Calculations on the (0 1 0) surface plane of Sc₅ZrN₆ (C2/m) (thickness t = 9.5 Å) with r²SCAN yield a N(E) within ~0.2 eV of EF of 0.208 states/eV per atom.
Calculations on Ni4Au3In2 (C2/m) with HSEsol yield a calculated bandgap energy of 0.00 eV.
Calculations on a Ba_Cs center in CsTe (Pbam) (Ba doping level: 12.5%) with PBEsol yield a total spin moment per cell of 1 μ_B and a largest local magnetic moment (spin contribution) of 0.145 μ_B.
Calculations on CeNi₂Si₂ (I4/mmm) with HSE06 yield a calculated bandgap energy of 0.00 eV. When it is measured, the band gap is 0 eV (a metal, no gap).